When NiRuMo2 [Cmmm] is calculated with GGA-PBEsol, the formation energy is 0.0 eV per atom. When Ni2LaSbC [Cmcm] is calculated with HSE, the formation energy is -0.3 eV per atom. When LiGaSe2 (lithium gallium diselenide) [P-4m2] is calculated with PET-MAD-S 1.6+D3(BJ) (machine-learned potential), the formation energy is -1.0 eV per atom. When Sn2TlMn3Ti6 [Cmmm] is calculated with PET-OMat-S (machine-learned potential), the formation energy is -0.2 eV per atom.